Computed values

CrO3 in Ama2, neutral Cr vacancy, 32-atom cell, O-rich by r2SCAN+rVV10 -> formation energy 2.55 eV
CrPbO$_4$(010) surface in Cmmm, d$_{slab}$ = 6.7 Å by DFT-PBEsol -> work function 5.95 eV
γ-Ni, zinc at a substitutional site (Zn$_{\mathrm{Ni}}$), 12.5% Zn substitution by DFT (LDA) -> density of states within about 0.4 eV of the Fermi level 1.312 states/eV per atom, spin polarisation near the Fermi level -37.03 %, net spin moment of the cell 2.904 μB, largest spin moment on one atom 0.420 μB
InGa3Se4 in P3m1, neutral In vacancy, under -1% of biaxial strain in the (0001) plane, 32-atom cell, from the pure elements by DFT (LDA) (remark: doubtful: it includes the strain energy of another functional's geometry) -> formation energy 3.01 eV